DFT results

InGaZnO₄ in the amorphous state, Ga atom (bonded to 4 O; 3.92 Å from the defect) at interstitial H (charge -1; as H on metal; nearest metals Zn at 1.8 Å, Ga at 1.8 Å, In at 2.1 Å, In at 2.7 Å and Zn at 3.1 Å) by r²SCAN (remark: such values missed their lab check; a learned potential made the glass; usually not the lowest form at this charge) → C_Q(⁷¹Ga) -11.2 MHz, EFG asymmetry parameter η 0.88